According to ωB97M-V without VV10//ωB97X-D3(BJ), gaseous Ti(SH)3 (name: tris(sulfanyl)titanium) (remark: not checked against measurements) has a mean static electronic polarizability of 15.7 Å³.

According to ωB97M-V without VV10//ωB97X-D3(BJ), gaseous IrOF (name: fluorooxoiridium) (remark: not checked against measurements) has a mean static electronic polarizability of 5.86 Å³.

At the ωB97M-V without VV10//ωB97X-D3(BJ) level, gaseous InH(OtBu) (name: (tert-butoxo)hydridoindium) (remark: not checked against measurements) shows a mean static electronic polarizability of 15.1 Å³.

According to ωB97M-V without VV10//ωB97X-D3(BJ), gaseous Fe(acac) (name: (acetylacetonato)iron) (remark: not checked against measurements; a ground state's spin is unsure) has a mean static electronic polarizability of 17.3 Å³.

At the ωB97M-V without VV10//ωB97X-D3(BJ) level, gaseous W(CO)3 (name: tricarbonyltungsten) (remark: not checked against measurements) shows a mean static electronic polarizability of 13.5 Å³.

According to ωB97M-V without VV10//ωB97X-D3(BJ), gaseous FeH2(CO)2 (name: dicarbonyldihydridoiron) (remark: not checked against measurements) has a mean static electronic polarizability of 9.56 Å³.

According to ωB97M-V without VV10//ωB97X-D3(BJ), gaseous Sn(vinyl) (name: vinyltin) (remark: not checked against measurements) has a mean static electronic polarizability of 11.7 Å³.

According to ωB97M-V without VV10//ωB97X-D3(BJ), gaseous TaO2H (name: hydridodioxotantalum) (remark: not checked against measurements) has a mean static electronic polarizability of 6.64 Å³.

According to ωB97M-V without VV10//ωB97X-D3(BJ), gaseous Cu(vtms) (name: (vinyltrimethylsilane)copper) (remark: not checked against measurements) has a mean static electronic polarizability of 20.6 Å³.

According to ωB97M-V without VV10//ωB97X-D3(BJ), gaseous V(NMe2)3 (name: tris(dimethylamido)vanadium) (remark: not checked against measurements) has a mean static electronic polarizability of 22.3 Å³.

At the ωB97M-V without VV10//ωB97X-D3(BJ) level, gaseous Si(iPr)3 (name: triisopropylsilicon) (remark: not checked against measurements) shows a mean static electronic polarizability of 21.5 Å³.

According to ωB97M-V without VV10//ωB97X-D3(BJ), gaseous GeH2Et (name: ethyldihydridogermanium) (remark: not checked against measurements) has a mean static electronic polarizability of 9.30 Å³.

At the ωB97M-V without VV10//ωB97X-D3(BJ) level, gaseous Mg(NMe2)(OH) (name: (dimethylamido)(hydroxo)magnesium) (remark: not checked against measurements) shows a mean static electronic polarizability of 9.26 Å³.

At the ωB97M-V without VV10//ωB97X-D3(BJ) level, gaseous GaCl2(PH3) (name: dichloro(phosphine)gallium) (remark: not checked against measurements) shows a mean static electronic polarizability of 13.9 Å³.

According to ωB97M-V without VV10//ωB97X-D3(BJ), gaseous FeI(CO)4 (name: tetracarbonyliodoiron) (remark: not checked against measurements) has a mean static electronic polarizability of 18.5 Å³.

According to ωB97M-V without VV10//ωB97X-D3(BJ), gaseous GaH3(PH3) (name: trihydrido(phosphine)gallium) (remark: not checked against measurements) has a mean static electronic polarizability of 9.70 Å³.

At the ωB97M-V without VV10//ωB97X-D3(BJ) level, gaseous CFBr2 (name: dibromofluoromethyl radical) (remark: not checked against measurements) shows a mean static electronic polarizability of 8.68 Å³.

At the ωB97M-V without VV10//ωB97X-D3(BJ) level, gaseous SnF(NH2)2 (name: diamidofluorotin) (remark: not checked against measurements) shows a mean static electronic polarizability of 9.67 Å³.

At the ωB97M-V without VV10//ωB97X-D3(BJ) level, gaseous TaF4(NCO) (name: tetrafluoro(isocyanato)tantalum) (remark: not checked against measurements) shows a mean static electronic polarizability of 9.40 Å³.

According to ωB97M-V without VV10//ωB97X-D3(BJ), gaseous MoH(CO) (name: carbonylhydridomolybdenum) (remark: not checked against measurements) has a mean static electronic polarizability of 11.0 Å³.

According to ωB97M-V without VV10//ωB97X-D3(BJ), gaseous CoH(CO)4 (name: tetracarbonylhydridocobalt) (remark: not checked against measurements) has a mean static electronic polarizability of 13.0 Å³.

According to ωB97M-V without VV10//ωB97X-D3(BJ), gaseous Mg(OEt) (name: ethoxomagnesium) (remark: not checked against measurements) has a mean static electronic polarizability of 11.9 Å³.

At the ωB97M-V without VV10//ωB97X-D3(BJ) level, gaseous TiF2(NMe2) (name: (dimethylamido)difluorotitanium) (remark: not checked against measurements) shows a mean static electronic polarizability of 10.4 Å³.

At the ωB97M-V without VV10//ωB97X-D3(BJ) level, gaseous InMe2(Me-amd) (name: (N,N'-dimethylacetamidinato)dimethylindium) (remark: not checked against measurements) shows a mean static electronic polarizability of 19.2 Å³.

According to ωB97M-V without VV10//ωB97X-D3(BJ), gaseous Ca(allyl) (name: (allyl)calcium) (remark: not checked against measurements) has a mean static electronic polarizability of 23.8 Å³.

According to ωB97M-V without VV10//ωB97X-D3(BJ), gaseous BF(NH2) (name: amidofluoroboron) (remark: not checked against measurements) has a mean static electronic polarizability of 4.33 Å³.

According to ωB97M-V without VV10//ωB97X-D3(BJ), gaseous IrO2(OH)2 (name: dihydroxodioxoiridium) (remark: not checked against measurements) has a mean static electronic polarizability of 8.22 Å³.

At the ωB97M-V without VV10//ωB97X-D3(BJ) level, gaseous CuCl(N2) (name: chloro(dinitrogen)copper) (remark: not checked against measurements) shows a mean static electronic polarizability of 7.77 Å³.

At the ωB97M-V without VV10//ωB97X-D3(BJ) level, gaseous BMeI2 (name: diiodo(methyl)borane) (remark: not checked against measurements) shows a mean static electronic polarizability of 14.4 Å³.

At the ωB97M-V without VV10//ωB97X-D3(BJ) level, gaseous SnH2(NMe3) (name: dihydrido(trimethylamine)tin) (remark: not checked against measurements) shows a mean static electronic polarizability of 14.9 Å³.

At the ωB97M-V without VV10//ωB97X-D3(BJ) level, gaseous IrCp(CO)(N2) (name: carbonyl(cyclopentadienyl)(dinitrogen)iridium) (remark: not checked against measurements) shows a mean static electronic polarizability of 17.9 Å³.

At the ωB97M-V without VV10//ωB97X-D3(BJ) level, gaseous CoCl2(PH3) (name: dichloro(phosphine)cobalt) (remark: not checked against measurements) shows a mean static electronic polarizability of 12.5 Å³.